formula & system & theory & remark & result \\
\hline
first transition state in the aqueous cleavage of the Si-O bond of Si(OH)3-OSi(CH3)3 (a cluster model of a silylated oxide or low-k film) by acid hydrolysis with H3O⁺ & 3 further explicit waters, etchant at 1 mol/L, associative path; at this point: Si-O forms and 2 H transfers & ωB97M-V/SMD//B3LYP-D4 & - & Wiberg bond index (WBI) for the Si-O bond to the departing group 0.53; IAO net charge q(Si) of the central atom 1.89 e; leaving O atom charge (IAO) -0.88 e; Wiberg index for the partially formed Si-O bond 0.28 \\
the third transition state in the aqueous cleavage of the Si-O bond of Si(NH2)(OH)2-OSiH3 (a cluster model of silicon oxynitride) by two HF & 3 further explicit waters, etchant at 1 mol/L, its parts already together, associative path; at this point: 3 H transfers & ωB97M-V/SMD//B3LYP-D4 & - & Wiberg bond index (WBI) for the Si-O bond to the departing group 0.47; IAO net charge q(Si) of the central atom 1.89 e; leaving O atom charge (IAO) -0.92 e \\
second transition state in the aqueous cleavage of the Si-O bond of Si(CH3)2-O in the ring Si(CH3)2O(SiH2O)3 (a cluster model of a low-k organosilicate) by HF & 3 further explicit waters, etchant at 1 mol/L, associative path; at this point: Si-O breaks and 2 H transfers & ωB97M-V/SMD//B3LYP-D4 & - & Wiberg bond index (WBI) for the Si-O bond to the departing group 0.40; IAO net charge q(Si) of the central atom 1.69 e; leaving O atom charge (IAO) -1.00 e \\
second transition structure along the aqueous reaction pathway for water-induced Si–O scission in SiO2 modeled as a Si(OH)2F-OSi(OH)3 cluster & 4 further explicit waters, in pure water, associative path; at this point: H transfer & ωB97M-V/SMD//B3LYP-D4 & - & Wiberg bond index (WBI) for the Si-O bond to the departing group 0.65; IAO net charge q(Si) of the central atom 1.92 e; leaving O atom charge (IAO) -1.02 e \\
second transition state in the aqueous cleavage of the Si-O bond of Si(OH)3-OB(OH)2 (a cluster model of borosilicate glass) by HF2⁻ with NH4⁺ & 3 further explicit waters, etchant at 1 mol/L, its parts already together, associative path; at this point: 2 H transfers & ωB97M-V/SMD//B3LYP-D4 & - & Wiberg bond index (WBI) for the Si-O bond to the departing group 0.41; IAO net charge q(Si) of the central atom 1.93 e; leaving O atom charge (IAO) -0.77 e \\
second transition state in the aqueous cleavage of the Si-O bond of Si-OH at a corner of the cube Si8O12, whose other corners bear H (a cluster model of SiO2) by HF & 3 further explicit waters, etchant at 1 mol/L, associative path; at this point: 2 H transfers & ωB97M-V/SMD//B3LYP-D4 & - & Wiberg bond index (WBI) for the Si-O bond to the departing group 0.71; IAO net charge q(Si) of the central atom 1.91 e; leaving O atom charge (IAO) -0.87 e \\
the first transition state in the aqueous cleavage of the Si-O bond of SiF3-OAl(OH)3⁻ (a cluster model of a silicate of Al) by HF2⁻ & 3 further explicit waters, etchant at 1 mol/L, associative path; at this point: Si-F forms & ωB97M-V/SMD//B3LYP-D4 & continuum solvation is poor at so high a charge & Wiberg bond index (WBI) for the Si-O bond to the departing group 0.87; IAO net charge q(Si) of the central atom 2.08 e; leaving O atom charge (IAO) -1.06 e; Wiberg index for the partially formed Si-F bond 0.13 \\
the second transition state in the aqueous cleavage of the Si-O bond of Si(OSiH3)3-OH (a cluster model of SiO2) by OH⁻ with N(CH3)4⁺ & 3 further explicit waters, etchant at 1 mol/L, its parts already together, associative path; at this point: Si-O breaks and H transfer & ωB97M-V/SMD//B3LYP-D4 & - & Wiberg bond index (WBI) for the Si-O bond to the departing group 0.19; IAO net charge q(Si) of the central atom 1.88 e; leaving O atom charge (IAO) -0.89 e \\
second transition state in the aqueous cleavage of the Si-O bond of Si(OSiH3)(CH3)2-OSiH3 (a cluster model of a low-k organosilicate) by water (helped by NH3) & 3 further explicit waters, etchant at 1 mol/L, associative path; at this point: Si-O breaks & ωB97M-V/SMD//B3LYP-D4 & - & Wiberg bond index (WBI) for the Si-O bond to the departing group 0.23; IAO net charge q(Si) of the central atom 1.65 e; leaving O atom charge (IAO) -1.04 e \\